{"formula": "m-hafnium dioxide", "case": "fluorine–vacancy defect pair (F_O–V_O), on the O site with 3 Hf neighbours at a mean 2.08 Å and the O site with 3 Hf neighbours at a mean 2.08 Å, net spin 0 μB at charge +3 and 1 μB at charge +2", "xc": "HISS", "remark": "the pair isn't bound at some charges", "mass-weighted lattice relaxation ΔQ between the +3 and +2 charge states [amu^½ Å]": 3.71, "ΔR_max between charge states +3 and +2 [Å]": 0.23}
{"formula": "OH-terminated amorphous InGaZnO4 (6.9 OH nm⁻²)", "case": "C atom (in C2H6Al; bonded to 3 H and Al; one of 2 alike) of the adsorbed product of the step O-H* + AlMe3 → O-AlMe2* + CH4, coverage 0.86 per nm²", "xc": "r2SCAN ΔSCF on r2SCAN+rVV10 geometries", "remark": "not checked against measurements; one small patch, and a learned potential made the glass; the surface is metastable, as it has a lower form; the product may have lower forms", "C 1s XPS chemical shift vs. gas-phase Al(CH3)3 (its C bonded to 3 H and Al) [eV]": -1.66, "C 1s core-level shift in the initial-state approximation, referenced to C bonded to 3 H and Al in gaseous Al(CH3)3 [eV]": -0.78, "final-state (screening) part of the C 1s shift (relative to C bonded to 3 H and Al in gaseous AlMe3) [eV]": -0.88}
{"formula": "SiI3CH2CHCH2 adsorbed on Ni/Si-terminated NiSi(010) (axes b < a < c)", "xc": "rev-vdW-DF2", "remark": "this method missed its lab check on binding energies", "free energy of adsorption with harmonic vibrational contributions at 200 °C and 10 Pa [eV]": -0.75, "free energy of adsorption with harmonic vibrational contributions at 300 °C and 10 Pa [eV]": -0.41, "free energy of adsorption with harmonic vibrational contributions at 400 °C and 10 Pa [eV]": -0.08}
{"formula": "gas-phase dissociation Mn(MeCp) → Mn + MeCp", "xc": "PBE0-D3(BJ)//ωB97X-D3(BJ)", "remark": "not checked against measurements", "bond strength (BDE, 0 K) [eV]": 2.47}
{"formula": "amorphous In-Ga-Zn oxide (In:Ga:Zn = 10:1:1)", "case": "O atom (bonded to 3 In and 1 Ga at 1.89 to 2.23 Å), defect-free, quenched sample 2", "xc": "HSE06 on r2SCAN geometries", "remark": "such values missed their lab check; a learned potential made the glass; the sign means little, as η is near 1", "C_Q (e²qQ/h) of ¹⁷O [MHz]": -1.69}
{"formula": "WO2F2 adsorbed on Si-terminated tetragonal WSi2(112)", "xc": "r2SCAN+rVV10//rev-vdW-DF2", "remark": "the same calculation in rev-vdW-DF2 missed its lab check on binding energies", "free energy of adsorption with harmonic vibrational contributions at 200 °C and 10 Pa [eV]": -2.04, "free energy of adsorption with harmonic vibrational contributions at 300 °C and 10 Pa [eV]": -1.75, "free energy of adsorption with harmonic vibrational contributions at 400 °C and 10 Pa [eV]": -1.47}
{"formula": "amorphous Si2N2O with 1.7 NH2, 3.4 OH and 3.4 NH per nm²", "case": "tricarbonyl(trimethylenemethane)ruthenium adsorbed, 1.18 nm² cell, gas at 10 Pa", "xc": "transition-state theory on optB88-vdW//r2SCAN+rVV10", "remark": "not checked against measurements; one patch of a glass that a learned potential made; the slab has a lower form", "log10 of the equilibrium fractional coverage by the intact molecule at 250 °C, ignoring reactions": -5.8}
{"formula": "[B(C4H4O6)(OH)] in aqueous solution", "case": "trigonal planar, singlet, ligand bound by 2 alcohol O, protonated at carboxyl O ×2; ligand, in any protonation state: L-tartrate", "xc": "ωB97M-V/SMD//B3LYP-D4 with 12 explicit outer waters", "total charge on the outer waters from IAO population analysis [e]": 0.17}
{"formula": "CH3F adsorbed on Si-terminated NiSi2(111)", "xc": "optB88-vdW//rev-vdW-DF2", "remark": "the same calculation in rev-vdW-DF2 missed its lab check", "adsorption energy E_ads (negative = bound) [eV]": -0.21, "E_f [CH4(g)/HF(g)/H2(g) reference] [eV]": 0.86}
{"formula": "H-covered Ge(001)-2×1, with its top layer of Si", "case": "loss peak (mostly the Si-H stretch of SiH2 bonded to two Ge; the higher in wavenumber of 2 such) in the infrared difference spectrum (after less before, reacting groups only, field normal to the surface, 20 cm-1 line width) of the step H* + H* → H2(g) (with both atoms from the first of two neighbouring top atoms that aren't dimerised (SiH-H and SiH-H); each site atom also has an outer H), 2.6 nm² cell", "xc": "r2SCAN+rVV10", "remark": "the product may have lower forms", "harmonic normal-mode frequency [cm-1]": 2202}
{"formula": "HF adsorbed on hydroxylated α-Al2O3(0001), with 15.3 bridging OH per nm²", "case": "coverage 0.73 per nm², intact", "xc": "HSE06-D3//r2SCAN+rVV10", "remark": "not checked against measurements", "adsorption energy (negative if bound) [eV]": -0.89}
{"formula": "the gas-phase dissociation ZrCl3(OtBu) → ZrCl3 + OtBu", "xc": "ωB97M-V//ωB97X-D3(BJ)", "remark": "not checked against measurements", "bond strength (BDE, 0 K) [eV]": 5.13}
{"formula": "gas-phase dissociative electron attachment e⁻ + Si(allyl)(OMe)3 → Si(allyl)(OMe)2⁻ (rearranged) + OCH3", "xc": "ωB97M-V//ωB97X-D3(BJ)", "remark": "not checked against measurements", "0 K thermochemical threshold energy [eV]": 3.80}
{"formula": "non-crystalline In–Ga–Zn oxide with [In]:[Ga]:[Zn] = 1:3:2", "case": "In atom (bonded to 6 O; 2.32 Å from the defect) at an O vacancy (charge +2; the missing O was bonded to 1 In and 3 Ga; nearest metals Ga at 2.2 Å, In at 2.3 Å, Ga at 2.5 Å, Ga at 2.6 Å and Ga at 3.0 Å)", "xc": "LAK on r2SCAN geometries", "remark": "such values missed their lab check, which had only other elements; a learned potential made the glass", "¹¹⁵In C_Q [MHz]": -78}
{"formula": "wurtzite aluminium nitride", "sg": "#186", "case": "nitrogen monovacancy, charge -2, spin 1/2, about Cs symmetry", "xc": "DD-PBE0 on HSE06 geometries", "spin population summed over all Al atoms [electrons]": 0.72, "spin population summed over all N atoms [electrons]": 0.28}
{"formula": "SiHOCH3* → CH3O* + SiH* on the Si-terminated HfSi(210) surface (b < c < a)", "xc": "optB88-vdW//rev-vdW-DF2", "remark": "not checked against measurements", "ΔEr (each adsorbed species calculated separately) [eV]": 0.09}